Formula	Symmetry	Case	Theory	Remark	Result
GeBiTe3	P-31m, No. 162	two-dimensional (2D) nanosheet, 1-layer	rVV10	-	hole mass (harmonic mean over directions) 0.761 m_e
Pb5SSe2Te2	Immm, No. 71	-	WC	doubtful	hole mass (harmonic mean over directions) 0.115 m_e
InAl2P2Sb	Imm2	-	r2SCAN+D3(BJ)-ATM	-	hole mass (harmonic mean over directions) 0.326 m_e
Sr3SSe2	Immm, No. 71	-	rSCAN	-	hole mass (harmonic mean over directions) 0.491 m_e
ScSbSe2Te	Cm, No. 8	two-dimensional (2D) nanosheet, 2 monolayers	r2SCAN+rVV10	doubtful: the gap is so narrow that the bands may be inverted	hole mass (harmonic mean over directions) 0.684 m_e
AlPSiS	P3m1	sheet, 2 layers	r2SCAN+D3(BJ)	-	hole mass (harmonic mean over directions) 3.695 m_e
ReSTe	P-1, No. 2	-	r2SCAN+D3(BJ)	-	hole mass (harmonic mean over directions) 0.686 m_e
Cs2RbTcO4	I-42m, No. 121	-	DFT (r2SCAN)	doubtful	hole mass (harmonic mean over directions) 5.567 m_e
TeAsCl	P3m1, No. 156	-	LDA+SOC	-	hole mass (harmonic mean over directions) 0.516 m_e
CsRbK2PdPtTe4	P1, No. 1	-	DFT (PBEsol)	-	hole mass (harmonic mean over directions) 0.600 m_e; energy of mixing from CsRbK2Pt2Te4 and CsRbK2Pd2Te4 in the C2 structure 1.553 meV/atom
WMoS3Se	Pmn21	sheet, 3 layers	rVV10	-	hole mass (harmonic mean over directions) 0.999 m_e
MgZn5O6	C2/m	-	DFT (r2SCAN)	doubtful	hole mass (harmonic mean over directions) 0.835 m_e
PdSe6I2	P-1, No. 2	-	r2SCAN+D3(BJ)	-	hole mass (harmonic mean over directions) 1.067 m_e
BaSiTe3	P-1	-	hybrid DFT (HSE06)	doubtful	hole mass (harmonic mean over directions) 1.014 m_e
Cd2Zn4STeSe4	Cm, No. 8	-	DFT (PBEsol)	-	hole mass (harmonic mean over directions) 0.204 m_e; energy of mixing from Cd2Zn4STe5 and Cd2Zn4SSe5 in the Cm structure 10.37 meV/atom
In3Ga5Al2P6As4	C2	-	optB88-vdW	-	hole mass (harmonic mean over directions) 0.167 m_e